Calculated properties

Q: What does DFT (LDA) give for W2Mo5N7 [P-6m2]?
A: The electronic density of states near the Fermi level (within about 0.4 eV) is 0.564 states/eV per atom.

Experiment gives CdS (zincblende, F-43m) a band gap of 2.4 eV (300 K, direct).
Q: What does DFT-PBEsol give for hexagonal CdS [No. 186]?
A: The calculated electronic band gap is 0.99 eV.

Q: What does DFT-PBE give for FeIr3Ni2 [P3m1]?
A: The volume is 12.8 Å^3/atom.

Task: estimate the DFT-PBE result for a two-dimensional crystal of Mo2S3Se (remark: doubtful).
Answer: electron affinity χ 4.01 eV

Q: What does DFT (LDA) give for orthorhombic Pb2ScNbO6 [No. 25]?
A: The formation energy per atom is -2.65 eV/atom.

Task: estimate the DFT-r2SCAN result for orthorhombic In3GaAsSb3 [No. 38].
Answer: formation energy per atom -0.27 eV/atom

Task: estimate the DFT-PBE result for chalcopyrite AgGaS2 (biaxially strained by +2% in the (001) plane).
Answer: lowest Γ-point phonon frequency excluding acoustic modes (imaginary reported as negative) 34.92 1/cm

Q: What does GFN1-xTB (tight binding) give for monoclinic CSi7 [No. 6]?
A: The volume is 18.9 Å^3/atom.

Task: estimate the PET-OMat-S (machine-learned potential) result for ZnHgS2 [P3m1].
Answer: formation energy per atom -0.43 eV/atom

Task: estimate the DFT-r2SCAN result for L10 PdHg.
Answer: Debye temperature from elastic wave velocities 194.7 K

Task: estimate the DFT-PBEsol result for trigonal MoNb5CN5 [No. 156] (pressurized to 8 GPa).
Answer: electronic density of states near the Fermi level (within about 0.4 eV) 0.476 states/eV per atom

Q: What does rev-vdW-DF2 give for tetragonal BaCdAsF [No. 129]?
A: The directionally averaged hole effective mass (harmonic mean) is 0.359 m_e.